At the r2SCAN level, RuCoLaPbO$_6$ (Pc, monoclinic) shows a magnetic moment per atom of 0.00 μ_B/atom.
At the HSE06 level, BiTbO$_3$ (R$\bar{3}$, rhombohedral) shows a mean atomic volume of 15.8 Å³/atom.
According to r2SCAN, RuRh3Al4 (Im-3m) (spin-orbit: if heavy) has an electrical resistivity of a square nanowire 8 nm wide at room temperature (r2SCAN, with any SOC correction) of 25.3 micro-ohm cm and a κ$_{el}$(300 K) of 241 W m-1 K-1.
At the AMSET without the carriers' screening of phonons (r2SCAN's bands fitted to HSE06's, with spin-orbit coupling) level, Cu3TaTe4 (P-43m) (temperature: 900, bands: hse06, carriers: electrons, doping: 19) shows an n-type Seebeck coefficient S (10¹⁹ cm⁻³, 900 K, AMSET) of -546 uV/K, an n-type PF_max at 900 K calculated with AMSET of 35.6 μW/(cm K²), a (S²σ)_max along the best-performing axis (n-type, T = 900 K, AMSET) of 35.6 μW/(cm K²), an AMSET peak σS² along the most favourable axis divided by σS² along the least favourable axis at equal n-type doping and 900 K of 1.0 and a peak n-type ZT at 900 K with an assumed lattice thermal conductivity of 1.94.